SnGa2Cu3 in Amm2, #38; RPA@r2SCAN; ΔEf: 0.0 eV per atom
GaAgSe2 in Ibam, #72; SCAN (remark: doubtful: it includes the strain energy of another functional's geometry); ΔEf: -0.4 eV per atom; vs experimental value: GaAgSe2 (I-42d): formation enthalpy -239.4 kJ/mol (298 K, EMF)
AlCsS2 in C2/c, #15; AM05; ΔEf: -1.3 eV per atom
scheelite-type VYO4; DFT (r2SCAN); ΔEf: -3.3 eV per atom
Al2CuTi in P4/mmm, #123; DFT (r2SCAN); ΔEf: -0.4 eV per atom
Rb2TeO2F4 in I4/m, #87; DFT (PBEsol); ΔEf: -2.1 eV per atom
CuV3N in Pm-3m, #221; PET-OMat-S (machine-learned potential); ΔEf: -0.5 eV per atom
In6BaSi2 in P4/mmm, #123; hybrid DFT (HSE06); ΔEf: -0.1 eV per atom
AlPtMg2 in P6_3/mmc, #194; OFR2; ΔEf: -0.7 eV per atom
MgZnSiAl2 in I4mm, #107; DFT (r2SCAN); ΔEf: 0.0 eV per atom
ordered MoSe0.75Te1.25 in Cm, #8; PET-OMAD-S (machine-learned potential) (remark: doubtful: it includes the strain energy of another functional's geometry); ΔEf: -0.4 eV per atom
CrTa2Hf3N6 in P3m1, #156; hybrid DFT (HSE06) (remark: doubtful: it includes the strain energy of another functional's geometry); ΔEf: -1.3 eV per atom
Ni3Co in I4/mmm, #139; RPA@PBEsol (remark: doubtful: it includes the strain energy of another functional's geometry); ΔEf: 0.0 eV per atom
C2H6Cl5TaSe in Cmc2_1, #36; r2SCAN+rVV10; ΔEf: -0.8 eV per atom
PbAg7 in Fm-3m, #225; WC; ΔEf: 0.1 eV per atom
Co10MoTa in R-3, #148; DFT (PBEsol); ΔEf: 0.0 eV per atom